According to PET-OMat-S (machine-learned potential), Mo₂IrCo in #123 has a min. optical phonon freq. at Γ (imag. as negative) of 117.8 cm^-1.
At the DFT-PBEsol level, Zn₃S₂Te in #186 shows a min. optical phonon freq. at Γ (imag. as negative) of 28.91 cm^-1.
At the DFT-PBEsol level, PtCu₄ in #139 shows a min. optical phonon freq. at Γ (imag. as negative) of 102.7 cm^-1.
According to PET-OMAD-S (machine-learned potential), LaAg3In2 in P63/mmc has a min. optical phonon freq. at Γ (imag. as negative) of 19.76 cm^-1.